Calculated properties

r2SCAN+rVV10 on rescaled r2SCAN geometries gives F bound to the Si vacancy in tetragonal Si2W [I4/mmm] (F adjacent to 1 W and 4 Si, including the cost of creating the vacancy, HF as F source with H2 as by-product, elemental reservoir for the removed Si) (remark: not checked against measurements; vacancy energies converge slowly with the cell's size in this crystal) a solution energy E_sol excluding zero-point energy of 3.33 eV and a ΔE_sol (with r2SCAN ZPE correction) of 3.26 eV.
PBEsol on rescaled r2SCAN geometries gives Ar bound to the Sc vacancy in cubic AlSc [Pm-3m] (Ar adjacent to 8 Al and 6 Sc, E_f(vacancy) included, reference states: Ar gas for the solute, pure Sc for the removed atom) (remark: not checked against measurements) a solution energy E_sol excluding zero-point energy of 4.82 eV and a ΔE_sol (with r2SCAN ZPE correction) of 4.84 eV.
optB86b-vdW on r2SCAN geometries predicts that a Cd_{N} center in hexagonal N6Ta5 [P63/mcm] (remark: not checked against measurements) has a Cd impurity formation energy, referenced to bulk Cd and N2 of 5.49 eV.
PBEsol on rescaled r2SCAN geometries gives C bound to the N vacancy in cubic NW [Pm-3m] (C–W coordination number 4, E_f(V_N) included, reference states: diamond and elemental N) (remark: not checked against measurements) a solution energy E_sol excluding zero-point energy of 2.38 eV.
DFT-r2SCAN predicts that an excess Nb atom in non-crystalline Ti38B25N37 (relaxed from the largest voids, site-averaged) (remark: not checked against measurements; a learned potential made the glass; the glass settled further at some sites) has a dissolution energy relative to bulk Nb of -0.45 eV.
PBEsol on rescaled r2SCAN geometries gives a He_{i} center in orthorhombic IrSi [Pnma] (most favorable site, He coordination: 4 Si + 5 Ir, reference state: He(g)) (remark: not checked against measurements) a solution energy E_sol excluding zero-point energy of 3.23 eV and a ΔE_sol (with r2SCAN ZPE correction) of 3.37 eV.
RPBE on rescaled r2SCAN geometries predicts that a F_{i} center in hexagonal Si2V [P6222] (lowest-energy site, F coordinated by 1 Si and 2 V, F from HF with H2 as by-product) (remark: not checked against measurements) has a solution energy E_sol excluding zero-point energy of 4.44 eV and a ΔE_sol (with r2SCAN ZPE correction) of 4.42 eV.
HSE06 on r2SCAN geometries gives an excess Mo atom in non-crystalline ZrO2 (charge state +5, E_F at midgap, averaged over the lowest-energy site of each cell) (remark: not checked against measurements; a learned potential made the glass) a solution energy relative to a free Mo atom of -6.44 eV.
RPBE on r2SCAN geometries gives vanadium incorporated on the Si sublattice in orthorhombic SiTi [Pnma] (remark: not checked against measurements) a dissolution energy of V with elemental bulk V and Si as reference states of 2.41 eV.
DFT-r2SCAN gives an excess Cr atom in non-crystalline Si3N4 (charge state +1, E_F at midgap, averaged over the lowest-energy site of each cell) (remark: not checked against measurements; a learned potential made the glass; the guest binds to a flaw of the glass in some cells; the glass settled further in some cells) a dissolution energy relative to bulk Cr of 1.06 eV and a solution energy relative to a free Cr atom of -2.43 eV.
PBEsol on r2SCAN geometries predicts that a Cd_{i} center in cubic CHf [Fm-3m] (remark: not checked against measurements; it pushes an atom of C off its site) has a dissolution energy of Cd, referenced to bulk Cd of 8.91 eV.
PBEsol on r2SCAN geometries predicts that La on Ru's site in RuAl [Pm-3m] (remark: not checked against measurements) has a dissolution energy of La with elemental bulk La and Ru as reference states of 2.88 eV.
PBEsol on r2SCAN geometries gives interstitially incorporated Ir in H-containing amorphous SiBCN (8% H) (charge state +1, E_F at midgap, averaged over the lowest-energy site of each cell) (remark: not checked against measurements; the glass is a bond-switching model; the guest binds to a flaw of the glass in some cells; an electronic state is unsure; the glass settled further in some cells) a dissolution energy relative to bulk Ir of 0.13 eV and a solution energy relative to a free Ir atom of -8.25 eV.
RPBE on r2SCAN geometries gives an extra K atom in amorphous Ru50Zr50 (relaxed from the largest voids, mean over sites) (remark: not checked against measurements; a learned potential made the glass) a dissolution energy relative to bulk K of 3.96 eV and an E_sol(TS) of the lowest-barrier hop, ref. bulk K of 5.02 eV.
optB86b-vdW on r2SCAN geometries gives Re on Ni's site in Ni2Al3 [P-3m1] (rich limits set by the pure elements or spontaneous vacancies, ignoring other compounds) (remark: not checked against measurements) a dissolution energy of Re from bulk Re (Ni-rich) of 2.31 eV and a dissolution energy of Re from bulk Re (Al-rich) of 0.77 eV.
optB86b-vdW on r2SCAN geometries gives a Re_{Mo} center in orthorhombic MoN [Pnma] (remark: not checked against measurements; the perfect host can distort, which makes this less sure) a dissolution energy of Re with elemental bulk Re and Mo as reference states of 1.37 eV.
DFT-r2SCAN predicts that a Ru_{Si} center in orthorhombic Ni2Si [Pnma] (remark: not checked against measurements) has a dissolution energy of Ru with elemental bulk Ru and Si as reference states of 3.01 eV.
optB86b-vdW on r2SCAN geometries gives a Ti_{Pd} center in hexagonal Pd2Si [P-62m] (lowest-energy inequivalent site) (remark: not checked against measurements) a dissolution energy of Ti with elemental bulk Ti and Pd as reference states of 0.13 eV.
r2SCAN+rVV10 on rescaled r2SCAN geometries gives Cl bound to the Si vacancy in hexagonal Si3Ti5 [P63/mcm] (9 Ti and 2 Si around the Cl atom, energy to form the vacancy counted, Cl2 gas as the Cl source, removed Si placed in a pure Si reservoir) (remark: not checked against measurements) a solution energy E_sol excluding zero-point energy of 1.22 eV and a ΔE_sol (with r2SCAN ZPE correction) of 1.24 eV.
PBEsol on r2SCAN geometries gives an interstitial Rh atom in low-density a-SiO2 (net charge 0, mean of per-cell minimum-energy sites) (remark: not checked against measurements; the glass is a bond-switching model) a dissolution energy relative to bulk Rh of 4.30 eV and a solution energy relative to a free Rh atom of -2.37 eV.
optB86b-vdW on r2SCAN geometries gives Ta on Mo's site in Mo2C [Pbcn] (remark: not checked against measurements) a dissolution energy of Ta with elemental bulk Ta and Mo as reference states of -0.78 eV.
DD-PBE0 on r2SCAN geometries gives an excess Ir atom in non-crystalline SrTiO3 (charge state -1, E_F at midgap, averaged over the lowest-energy site of each cell) (remark: not checked against measurements; a learned potential made the glass) a solution energy relative to a free Ir atom of -2.46 eV.
PBEsol on r2SCAN geometries gives an Os_{Ti} center in hexagonal Ti [P63/mmc] (remark: not checked against measurements) a dissolution energy of Os, referenced to bulk Os of -0.34 eV.
PBEsol on r2SCAN geometries predicts that a Pd_{i} center in tetragonal N3Ta4 [I4/mmm] (rock-salt (B1) derivative with ordered vacancies) (remark: not checked against measurements) has a dissolution energy of Pd, referenced to bulk Pd of 4.52 eV.